DFT results

Task: estimate the WC result for a cubic KCsSe(1 1 0) slab (space group F-43m) (film 8.5 angstroms in thickness) (remark: doubtful: it includes the strain energy of another functional's geometry).
Answer: surface energy per unit area 0.20 J m-2

Q: What does HSE06@PBE give for a sheet of SnGeSeTe (space group Pm) (2 layers)?
A: The theoretical electronic band gap is 0.51 eV.